r2SCAN gives ZnPd2PtO6 (Cmmm) a states at Fermi level with spin-orbit coupling of 0.07 per eV per atom.
r2SCAN predicts that MgZrPtAu (F-43m) has a unscreened plasma energy of free electrons of 5.84 eV, a lowest plasmon of 12.43 eV, a plasmonic quality −ε1/ε2 at 633 nm of 0.39, a sunlight absorbed by an opaque piece of 38 %, a daylight through a 10 nm film of 42 % and a mean interband ε2 from 800 to 2500 nm of 28.
As measured, BaBi2O6 (PbSb2O6 type, P-31m) has a band gap of 1.93 eV. HSE06 gives BaBi2O6 (Fddd) a calculated band gap of 2.5 eV.
r2SCAN predicts that NbNi6Cu5 (P2/m) has a states at the Fermi level per eV per atom of its element (Nb 4d) of 0.67, a states at the Fermi level per eV per atom of its element (Ni 3d) of 0.52 and a states at the Fermi level per eV per atom of its element (Cu 3d) of 0.14.